reaction IrH(CO)4(g) → Ir(s) + 4 CO(g) + 1/2 H2(g) by ωB97M-V with measured sublimation enthalpies (remark: this method missed its lab check) -> ΔH(298 K) of reaction 1.50 eV
cubic nickel monoaluminide (space group Pm3̄m, cubic), slip by 1/2[1-11] on (110), 2% biaxial tensile strain in the plane by PBEsol on r2SCAN geometries (remark: not checked against measurements; the energy rises all the way to the end) -> γ_usf, relaxed parallel as well as perpendicular to the slip plane 801 mJ/m²
In-Zn-O in the amorphous phase (In:Zn at. ratio 1:1), O atom (bonded to 1 In and 2 Zn; 2.63 Å from the defect) at an O vacancy holding one H (charge -1; as H on metal; the missing O was bonded to 2 In and 1 Zn; nearest metals In at 1.6 Å, In at 1.8 Å, Zn at 2.3 Å, In at 3.2 Å and In at 3.3 Å) by DFT-r2SCAN (remark: not checked against measurements; a learned potential made the glass; the structure isn't a minimum in HSE06; it may ionize in a larger cell; metals trap two of the electrons, and in HSE06 such forms are almost never as stable as charge +1; without the cell's charged background, about 0.2 eV higher per unit of positive charge; with the core hole its sign may differ) -> O 1s binding energy shift in the initial-state approximation, relative to the O mean in the pristine film -0.57 eV, O 1s binding energy shift in the initial-state approximation, relative to the same atom without the defect -0.22 eV
nitrogen-deficient layered hexagonal Al₀.₆₇Sc₀.₃₃N (no buckling allowed) with Zn at a cation fraction of 18.8% compensated by vacancies at 6.25% of the nitrogen positions, relaxed lattice parameters and positions (zero stress), one Al₂₃Sc₁₆Zn₉N₄₅ SQS, no configurational averaging by DFT (LDA) (remark: not checked against measurements) -> lattice constant a 3.454 angstrom, c 4.242 angstrom
amorphous In-Zn oxide (In:Zn = 2:1), In atom (bonded to 5 O; 3.60 Å from the defect) at interstitial H (charge -1; as H on metal; nearest metals Zn at 1.6 Å, In at 2.1 Å, In at 3.1 Å, In at 3.6 Å and Zn at 3.6 Å) by DFT-r2SCAN (remark: not checked against measurements; a learned potential made the glass; usually not the lowest form at this charge; without the cell's charged background, about 0.2 eV higher per unit of positive charge; with the core hole its sign may differ) -> In 1s binding energy shift in the initial-state approximation, relative to the In mean in the pristine film -0.12 eV, In 1s binding energy shift in the initial-state approximation, relative to the same atom without the defect 0.01 eV
gas-phase ion-pair formation e⁻ + Ga(allyl)Me → GaMe⁺ + allyl⁻ + e⁻ by B2GP-PLYP-D3(BJ)//ωB97X-D3(BJ) (remark: not checked against measurements) -> 0 K thermochemical threshold energy 8.13 eV
In-Ga-O in the amorphous phase (In:Ga at. ratio 3:1), O atom (bonded to 1 In and 2 Ga; 2.50 Å from the defect) at interstitial H (charge +1; as a hydroxyl; nearest metals Ga at 2.4 Å, In at 2.5 Å, Ga at 2.5 Å, In at 2.5 Å and In at 2.6 Å) by LAK on r2SCAN geometries (remark: such values missed their lab check; a learned potential made the glass; the structure isn't a minimum in HSE06) -> nuclear quadrupole coupling constant C_Q of ¹⁷O 4.75 MHz
one Ni atom on free-standing monolayer 1T-PtSe2 with one Se vacancy in the upper face by RPBE on r2SCAN+rVV10 geometries (remark: not checked against measurements; this method shows no barrier at that structure) -> through-sheet diffusion barrier from below, starting at the landing site -0.02 eV
ferroelectric LiNbO3 (space group R3c), interstitial Mg by DD-RSH-CAM (remark: a lower state may be missing; a further charge may be stable; this method missed its lab check) -> lowest stable defect charge state 0.00 e
Pca2₁ Hf₀.₅Zr₀.₅O₂ with 6.25% Ta on cation sites and 3.12% N on anion sites, zero stress, single Hf₁₅Zr₁₅Ta₂O₆₂N₂ SQS, lowest-energy unconstrained switching path found, 32 f.u. reversed by r2SCAN+rVV10 -> volume per cation site at the transition state 33.58 Å^3, theoretical energy gap (at the transition state) 4.16 eV
gaseous ZnMe2(SMe2), name: (dimethyl sulfide)dimethylzinc by ωB97M-V//ωB97X-D3(BJ) (remark: not checked against measurements; the ion is at best metastable; a dipole-bound anion wouldn't show in this basis) -> adiabatic electron affinity (anion is a weakly bound complex of fragments) 0.00 eV
w-ZnO with 4.17% Hf and 4.17% compensating vacancies on the cation sublattice, relaxed lattice parameters and positions (zero stress), one Zn₄₄Hf₂O₄₈ SQS, no configurational averaging by r2SCAN+rVV10 (remark: not checked against measurements) -> squared thickness-mode coupling factor k_t² 8.9 %
D022 Al3Nb (space group I4/mmm), (111) top surface, current in that plane and perpendicular to [1-10], single crystal with fully diffuse surfaces, D022 structure by r2SCAN + a Boltzmann size-effect model (remark: not checked against measurements; its bulk resistivity comes from a calculation that missed its lab check) -> thin-film resistivity at 295 K and 5 nm thickness 83.2 uOhm cm, thin-film resistivity at 295 K and 10 nm thickness 56.6 uOhm cm, thin-film resistivity at 295 K and 20 nm thickness 40.9 uOhm cm
isolated neutral Sn–Sb atom pair, lowest unrestricted SCF solution located by scalar-relativistic r2SCAN -> S² expectation value at an internuclear distance of 0.35 Å 0.76, S² expectation value at an internuclear distance of 0.4 Å 0.76, S² expectation value at an internuclear distance of 0.45 Å 0.76, S² expectation value at an internuclear distance of 0.5 Å 0.75, S² expectation value at an internuclear distance of 0.6 Å 3.76, S² expectation value at an internuclear distance of 0.7 Å 3.76
the gas-phase reaction Zn(hfac)2 + H2O → Zn(OH)(hfac) + Hhfac, hfac: hexafluoroacetylacetonato by r2SCAN-D4//PBE0-D3(BJ) (remark: not checked against measurements) -> reaction enthalpy at 298 K 110.5 kJ mol⁻¹
an isolated pair of neutral O and Sb atoms, lowest electronic state found, spin-unrestricted by scalar-relativistic CCSD(T) (remark: unlike r2SCAN's) -> N_α − N_β at R = 1 Å 1
gas-phase abstraction reaction of MoO₂I₂ with CH₃ to give MoO₂I and CH₃I by r2SCAN-D4//ωB97X-D3(BJ) (remark: the same calculation in ωB97M-V missed its lab check on transition metals' reaction enthalpies) -> enthalpy of reaction at 298 K 75.4 kJ mol⁻¹
Ru at the Σ17 (530)[001] symmetric tilt grain boundary in bcc Mo, one solute atom per 0.87 nm² by RPBE (remark: the same calculation in r2SCAN missed its lab check) -> E_seg,min (from a bulk Mo substitutional site, negative if bound) -1.02 eV
alpha-aluminium oxide (space group R3̄c, rhombohedral), (Y_Al–Hᵢ) defect complex, C3-symmetric defect with net charge -1 by PBEsol at r2SCAN's lattice -> bond length r(H–Al) in the defect centre 1.612 angstrom
InMe2(OiPr) adsorbed on α-cristobalite SiO2(101) with 4.9 single silanols per nm², coverage 0.61 per nm², reacted: InC5H14O (with H from the surface, on O) by rev-vdW-DF2//r2SCAN+rVV10 (remark: the same calculation in r2SCAN+rVV10 missed its lab check; counts from the monomer, though the vapour can be largely dimers; other products may be lower) -> reactive chemisorption energy, gas-phase reference (negative = exothermic) -1.74 eV
freestanding (010)-oriented ZrO₂ thin film 6 cation layers thick, cut from the ferroelectric orthorhombic Pca2_1 phase, polar c axis, 1 O replaced with Cl (2 Cl per O) on each face of a 27 Å² surface cell by PBEsol on r2SCAN+rVV10 geometries (remark: not checked against measurements) -> γ_surf (mean of both faces, relative to the crystal and free HCl and H2O at 0 K) 0.86 J/m2, energy with respect to the bulk monoclinic (P21/c) phase and isolated HCl and H₂O molecules at 0 K 292.8 meV per cation, energy of the uncleaved crystal above the bulk monoclinic phase (space group P21/c) 52.3 meV per cation, reaction energy relative to the bare film per O replaced by 2 Cl, consuming HCl and releasing H₂O (negative if favorable) -1.417 eV, absolute electrostatic potential energy difference between the vacuum regions on either side of the slab 0.00 eV
a free-standing (0001) film of 2 cation layers cut from wurtzite (P63mc) ZnO, 2×2 cell, with 1 × (O²⁻ added on the positive face and O²⁻ taken off on the negative face) per 36 Å² cell, faces named by its polarization as cut by PBEsol on r2SCAN+rVV10 geometries (remark: not checked against measurements; the film left that phase as it relaxed, and what it became depends on the search; the phase may yet survive in DFT) -> surface excess energy per unit area relative to the parent crystal, averaged over both sides 0.689 J/m2, formation energy E_f with respect to bulk wurtzite (P63mc) 388.9 meV per cation, vacuum level on the side the polarization points toward minus that on the opposite side 0.00 eV
reaction AlH2(EtCp)* → AlH2* + (EtCp)* on Al/Ir-terminated IrAl(110) by RPBE//rev-vdW-DF2 (remark: the path may rise further; only an estimate, as no saddle converged) -> transition-state energy referenced to the vapour-phase reactant -1.85 eV
HfF4 adsorbed on Ru(0001), with a full layer of H in fcc hollows, coverage 0.99 per nm², intact by r2SCAN+rVV10 (remark: not checked against measurements) -> energy of adsorption, negative when adsorption is favorable -0.44 eV